Calculated properties

## SrCo2Ga3 (space group Cmcm), (110) slab
r²SCAN results
work function φ: 3.17 eV

## L12 NbRu3 (space group Pm-3m)
phonons alone in r2SCAN, at 300 K results
mean free path of conduction electrons at 300 K with the r2SCAN meta-GGA: 4.8 nm

## Li6MgIn2 (space group Pnnm)
r²SCAN results
shear modulus G: 16 GPa
E: 41 GPa

## Be2Si2As3P (space group C2), temperature: 300, mass of: P, mass: 74.9
Boltzmann equation in the hybrid HSE06, with P's mass set to 74.9 results
proportion of lattice thermal conductivity due to interband phonon tunnelling at 300 K (Boltzmann transport, HSE06, modified mass for one element): 0.11 %
relative contribution of four-phonon processes to the scattering of heat-carrying modes at 300 K, from the HSE06 Boltzmann transport equation with the atomic mass of one element modified: 15.0 %
phonon mean free path at 50% cumulative lattice thermal conductivity at 300 K (BTE, HSE06, one element's mass changed): 406.3 nm
κ_lat(300 K) along the a axis from the BTE with HSE06 force constants and mass substitution on one element: 152.31 W/(m K)
BTE-calculated LTC along the b axis at 300 K using the HSE06 hybrid functional with one element assigned a different mass: 137.82 W/(m K)
lattice thermal conductivity along the c axis at 300 K (BTE, HSE06) with the atomic mass of one element altered: 138.62 W/(m K)

## V3W5 (space group R-3m)
r²SCAN results
computed E_gap: 0.00 eV

## Sc4Ru7Ge6 (space group Im-3m)
r²SCAN results
heat of formation: -0.65 eV/atom

## Ba2CaRhV2F14 (space group C2/c)
Boltzmann equation in r2SCAN+U results
remark: without scattering by spins
r2SCAN+U anisotropy ratio (max/min) of the lattice thermal conductivity at 300 K: 1.2
smallest eigenvalue of the κ_lat tensor (r2SCAN+U, T = 300 K): 1.15 W/(m K)
directionally averaged κL at 300 K (BTE, r2SCAN+U): 1.26 W/(m K)

## CaGdAlO4 (space group Aem2)
HSE06 results
computed direct band gap: 5.09 eV
computed energy gap including spin-orbit interaction: 5.08 eV
lab value: CaGdAlO4 (I4/mmm): band gap 4.5 eV (single crystal)